Simulation summary

Formula  Case  Method  Remark  Result
diamond cubic Si  Ga-N pair (Ga<sub>Si</sub>–N<sub>Si</sub>), charge 0, C3v symmetry, local vibrational mode: the only one, 2-fold degenerate  HSE06 at r2SCAN's lattice  -  ω<sub>harm</sub> (64-site cell, 1 k-point) 633 cm-1
α-cristobalite SiO2(101) with 4.9 single silanols per nm²  band of the O-C stretch of CH3 bonded to O (mixed with the Hf-O stretch of O bonded to C and Hf; the highest in wavenumber of 3 such; one mode per cell) at the reacting site after the step O-H* + Hf(OMe)4 → O-Hf(OMe)3* + MeOH, 1.6 nm² cell  r2SCAN+rVV10  such values missed their lab check in r2SCAN+rVV10; the product may have lower forms  harmonic vibrational frequency 1213 cm-1; harmonic wavenumber after deuteration (H → D) 1210 cm-1
(0001)-oriented α-Al<sub>2</sub>O<sub>3</sub> with a hydroxylated surface (15.3 bridging OH sites/nm²)  band of the Si-H stretch of SiH2 bonded to Cl and O (2 modes per cell) at the reacting site after the step O-H* + SiH2Cl2 → O-SiH2Cl* + HCl, cell area 1.4 nm²  r2SCAN+rVV10  such values missed their lab check in r2SCAN+rVV10; the product may have lower forms  intensity-weighted harmonic frequency ΣI_iω_i/ΣI_i 2226 cm-1; anharmonic wavenumber ν̃_anh (Morse approximation) 2146 cm-1; harmonic wavenumber after deuteration (H → D) 1601 cm-1
bare Mo(110)  band of the in-plane vibration of H bonded to three Mo (the higher in wavenumber of 2 such; one mode per cell) at the reacting site before the step Cl* + H* → HCl (earlier: HCl dissociates at a bond to H), 1.1 nm² cell  PBEsol  such values missed their lab check in r2SCAN+rVV10  harmonic vibrational frequency 910 cm-1
hydroxylated MgO(111), with 13.1 bridging OH per nm²  band of the O-H stretch of hydrogen-bonded OH bonded to three Mg (2 modes per cell) at the reacting site after the step O-H* + MoO2Cl2 → O-MoO2Cl* + HCl, 0.9 nm² cell  PBEsol  such values missed their lab check in r2SCAN+rVV10; the product may have lower forms  intensity-weighted harmonic frequency ΣI_iω_i/ΣI_i 3608 cm-1
OH-covered monoclinic HfO<sub>2</sub>(-111) (2.3 terminal OH nm⁻², 2.3 bridging OH nm⁻²)  band of the O-H stretch of hydrogen-bonded OH bonded to two Hf (one mode per cell) at the reacting site after the step OH* + EtSH → SEt* + H2O, cell area 1.3 nm²  rev-vdW-DF2  such values missed their lab check in r2SCAN+rVV10; the product may have lower forms  harmonic vibrational frequency 3076 cm-1
β-Si<sub>3</sub>N<sub>4</sub>(0001) with NH<sub>2</sub> and NH coverages of 6.0 and 6.0 nm⁻²  band of the N-H stretch of hydrogen-bonded NH bonded to two Si (one mode per cell) at the reacting site after the step N-H* + SiMe3Cl → N-SiMe3* + HCl, cell area 1.5 nm²  r2SCAN+rVV10  such values missed their lab check in r2SCAN+rVV10; the product may have lower forms  harmonic vibrational frequency 3272 cm-1; harmonic wavenumber after deuteration (H → D) 2390 cm-1
4H-SiC  O-O pair (O<sub>C</sub>–O<sub>i</sub>), 4H polytype, charge 0, C1 but nearly Cs symmetry, local vibrational mode: the 2nd highest of 3, an asymmetric Si-O-Si stretch  r2SCAN  -  harmonic frequency 1118 cm-1; harmonic mode frequency ω (¹⁸O/¹⁸O defect instead of ¹⁶O/¹⁶O) 1070 cm-1